At the MACE-MPA-0 (machine-learned potential) level, BaRhSbO6 (space group P-31c) (remark: without LO-TO splitting) shows a highest zone-center phonon frequency of 596 cm⁻¹.

According to MACE-MPA-0 (machine-learned potential), Cs₄CdZnSn₂ (space group C2/m) (remark: without LO-TO splitting) has a highest zone-center phonon frequency of 180 cm⁻¹.

According to MACE-MPA-0 (machine-learned potential), Mn4FeRu3Ni4In4 (space group P-43m) (remark: without LO-TO splitting) has a highest zone-center phonon frequency of 234 cm⁻¹.

At the rVV10 level, C₁₂H₃₂N₂S₉ (space group C2) (remark: without LO-TO splitting) shows a highest zone-center phonon frequency of 3267 cm⁻¹.

At the PET-MAD-S 1.6 (machine-learned potential) level, Sr₂Zn₃Ga₄Si (space group P4̄m2) (remark: without LO-TO splitting) shows a highest zone-center phonon frequency of 276 cm⁻¹.

At the PET-MAD-S 1.6 (machine-learned potential) level, WMo2Ge2Si4 (space group C2/m) (remark: without LO-TO splitting) shows a highest zone-center phonon frequency of 423 cm⁻¹.

According to EAM (force field), Ti₂WCu₆ (space group P6/mmm) (remark: without LO-TO splitting) has a highest zone-center phonon frequency of 257 cm⁻¹.

At the PBEsol level, BaSnCl₄ (space group P4/mmm) (remark: without LO-TO splitting) shows a highest zone-center phonon frequency of 205 cm⁻¹.

According to MACE-MPA-0 (machine-learned potential), FePtAgCu (space group I4̄m2) (remark: without LO-TO splitting) has a highest zone-center phonon frequency of 215 cm⁻¹.

At the PBEsol level, InAlS3 (space group P63/mmc) (+1% biaxial strain in the (10-10) plane) (remark: without LO-TO splitting) shows a highest zone-center phonon frequency of 452 cm⁻¹.

At the MACE-MPA-0 (machine-learned potential) level, RuCu₃Al₄ (space group P4/mmm) (remark: without LO-TO splitting) shows a highest zone-center phonon frequency of 327 cm⁻¹.

At the rVV10 level, C5H5BrNO4Re (space group P-1) (at 3 GPa) (remark: without LO-TO splitting) shows a highest zone-center phonon frequency of 3242 cm⁻¹.

At the PBEsol level, ordered ScGa₀.₅Al₁.₅ (space group R3̄m) (remark: without LO-TO splitting) shows a highest zone-center phonon frequency of 460 cm⁻¹.

According to MACE-MPA-0+D3(BJ) (machine-learned potential), CsMg4SbP2 (space group P4/mmm) (remark: without LO-TO splitting) has a highest zone-center phonon frequency of 320 cm⁻¹.

According to PET-OMat-S (machine-learned potential), ordered Sn₀.₅Ge₀.₂₅Si₀.₂₅ (space group R3̄m) (remark: without LO-TO splitting) has a highest zone-center phonon frequency of 346 cm⁻¹.

According to GAM, LiAg2TlSe2 (space group P-3m1) (remark: without LO-TO splitting) has a highest zone-center phonon frequency of 233 cm⁻¹.

At the GFN1-xTB (tight binding) level, ordered Ge₀.₁₂₅Si₀.₈₇₅ (space group I4̄2m) (remark: without LO-TO splitting) shows a highest zone-center phonon frequency of 440 cm⁻¹.

According to PET-OMat-S (machine-learned potential), FeSbO₄ (space group I4₁md) (remark: without LO-TO splitting) has a highest zone-center phonon frequency of 728 cm⁻¹.

At the HISS level, Ba₂Au₄InSi₃ (space group P4̄m2) (remark: without LO-TO splitting) shows a highest zone-center phonon frequency of 274 cm⁻¹.

At the PET-OMat-S (machine-learned potential) level, Mo₃Rh₄Ni (space group Cmm2) (remark: without LO-TO splitting) shows a highest zone-center phonon frequency of 212 cm⁻¹.

At the rVV10 level, C₁₂H₁₂O₄ (space group C2/m) (external pressure of 4.5 GPa) (remark: without LO-TO splitting) shows a highest zone-center phonon frequency of 3180 cm⁻¹.

According to PBEsol, ZnY (space group Pm3̄m) (in the unit cell of MgY) (remark: without LO-TO splitting) has a highest zone-center phonon frequency of 96 cm⁻¹.

According to MACE-MPA-0 (machine-learned potential), Zn₆N (space group P3̄1m) (remark: without LO-TO splitting) has a highest zone-center phonon frequency of 307 cm⁻¹.

At the MACE-MPA-0 (machine-learned potential) level, Mn₆PtAl (space group Pm3̄) (remark: without LO-TO splitting) shows a highest zone-center phonon frequency of 298 cm⁻¹.

According to r2SCAN+D3(BJ), C₆H₂B₂Cl₂O₄ (space group P1̄) (external pressure of 1 GPa) (remark: without LO-TO splitting) has a highest zone-center phonon frequency of 3263 cm⁻¹.

At the PET-OMat-S (machine-learned potential) level, Nb2Co3Al (space group P4/mmm) (remark: without LO-TO splitting) shows a highest zone-center phonon frequency of 332 cm⁻¹.

According to PET-MAD-S 1.6 (machine-learned potential), Ta₁₁Mo (space group Immm) (remark: without LO-TO splitting) has a highest zone-center phonon frequency of 183 cm⁻¹.

At the PBEsol level, dhcp Al (+0.75% (0001) biaxial strain) (remark: without LO-TO splitting) shows a highest zone-center phonon frequency of 323 cm⁻¹.

According to PET-MAD-S 1.6 (machine-learned potential), RbMgLiTe₂ (space group I4̄m2) (remark: without LO-TO splitting) has a highest zone-center phonon frequency of 314 cm⁻¹.

At the PBEsol level, CaScSb₂ (space group I4/mmm) (remark: without LO-TO splitting) shows a highest zone-center phonon frequency of 258 cm⁻¹.

At the PBEsol level, Rh₇Au₂ (space group P3̄1m) (remark: without LO-TO splitting) shows a highest zone-center phonon frequency of 231 cm⁻¹.

At the MACE-MPA-0 (machine-learned potential) level, TaNi₄ (space group I4/m) (remark: without LO-TO splitting) shows a highest zone-center phonon frequency of 209 cm⁻¹.